First-principles data

Q: What does HSE06 + spin-orbit coupling give for electron carriers in Ga4SrO7 [C2/c, #15]?
A: The thermopower at 900 K for a doping level of 1e+18 cm⁻³ is -511 μV K⁻¹, the thermopower at 900 K for a doping level of 1e+19 cm⁻³ is -315 μV K⁻¹ and the thermopower at 900 K for a doping level of 1e+20 cm⁻³ is -138 μV K⁻¹.